Sn₂Si₃CGe₄ in Cm, monoclinic by PBEsol => energy of mixing from Si5CGe4 and Sn5CGe4 in the Imm2 structure 49.38 meV/atom